First-principles data

AgBiSb2Se6, atomically thin sheet
functional: AM05
remark: doubtful: the gap is so narrow that the bands may be inverted
electron band mass: 0.10 m₀

ferroelectric orthorhombic zirconium(IV) oxide, (010) biaxial strain, ε = -1.5%
functional: DFT-PBEsol
remark: doubtful
electron band mass: 1.74 m₀

monoclinic yttrium selenide fluoride (No. 12)
functional: DFT-PBEsol
electron band mass: 0.67 m₀

trigonal Ga3O14Si2TaZn3 (No. 150)
functional: DFT-r2SCAN
electron band mass: 0.35 m₀

orthorhombic C3H3IO2 (No. 64)
functional: r²SCAN+rVV10
electron band mass: 1.91 m₀

orthorhombic HfLaNO2 (No. 51), 2.5 GPa
functional: DFT-PBEsol
electron band mass: 0.51 m₀

4H-GeC (P63mc), -3% uniaxial strain along [0001]
functional: DFT (LDA)
electron band mass: 0.35 m₀

triclinic C4H20Cl6Ir2O6 (No. 2), (001) biaxial strain, ε = +0.8%
functional: HSE06+D3(BJ)
remark: doubtful
electron band mass: 3.71 m₀

C5FeSe5 (C2/c)
functional: DFT-r2SCAN
electron band mass: 2.92 m₀

C6H2Br2N2O (P212121)
functional: DFT (LDA)
electron band mass: 4.44 m₀

cubic C4GaLiN4 (No. 215)
functional: DFT-HSE06
electron band mass: 2.00 m₀

monoclinic B3N4Sb (No. 8)
functional: DFT-HSE06
electron band mass: 0.51 m₀